Simulation summary

Co4MoTi in F-43m / DFT (LDA) / formation energy from the elements: -0.20 eV/atom
rock-salt NTi in Fm-3m / DFT (LDA) / elastic stiffness constant C44: 178.2 GPa / VRH Poisson's ratio: 0.233 / isotropic aggregate VP: 10.37 km/s / shear sound speed (polycrystalline): 6.120 km/s / elastic-constant Debye temperature TD: 967.8 K [lab value: C44 163 GPa (cubic), Poisson's ratio 0.25, longitudinal speed of sound 9.4 km/s (Brillouin scattering), transverse speed of sound 5.72 km/s (Brillouin scattering), Debye temperature 636 K (rock-salt (B1))]
CdPbTe2 in R3m / PW91 / elastic stiffness constant C44: -5.85 GPa
BaO6SrTi2 in Pm, under biaxial strain of -1.6% in the (100) plane / vdW-DF-cx (remark: doubtful) / mh* (harmonic average over directions): 1.171 m_e
O5Pb2Rh2 in P4/mmm / MACE-MPA-0 (machine-learned potential) / volume: 14.1 Å^3/atom
MgCdSSe in P3m1, +1.2% uniaxial strain along [11-20] / PBE0@PBE / calculated minimum vertical band gap: 3.328 eV
Ge2HfN8Si3 in Pm / r2SCAN0 / calculated minimum vertical band gap: 5.055 eV
BaSrHfZrO6 in R-3m, +2% uniaxial strain along [1-100] / DFT (PBEsol) / mean strain normal to the load axis: -0.516 %